Calculated properties

AsPdSr (P6$_{3}$/mmc)
functional: r²SCAN
formation energy: -1.08 eV atom⁻¹

Ca2AgTcO6 (P21/c)
functional: r²SCAN
formation energy: -2.04 eV atom⁻¹

chalcopyrite N$_{2}$NaP
functional: r²SCAN
formation energy: -0.80 eV atom⁻¹

CrLi$_{2}$O$_{3}$ (Immm)
functional: HSE
formation energy: -2.03 eV atom⁻¹

NNbO$_{3}$Sr$_{2}$ (Cmc2$_{1}$)
functional: r²SCAN
formation energy: -2.70 eV atom⁻¹

Cs2NbSbO6 (P21/m)
functional: r²SCAN
formation energy: -2.19 eV atom⁻¹

Li2HgSn (I4/mmm)
functional: LDA
formation energy: -0.43 eV atom⁻¹

Ge$_{2}$Y$_{2}$Zn (P4/mbm)
functional: r²SCAN
formation energy: -0.80 eV atom⁻¹

Rh$_{3}$W (P6$_{3}$/mmc)
functional: r²SCAN
formation energy: -0.28 eV atom⁻¹

FSeY (Cmcm)
functional: r2SCAN+D4
formation energy: -3.13 eV atom⁻¹

NaGaS (C2/m)
functional: r²SCAN
formation energy: -0.90 eV atom⁻¹

BiO$_{2}$Rb (C2/c)
functional: HSE
formation energy: -1.29 eV atom⁻¹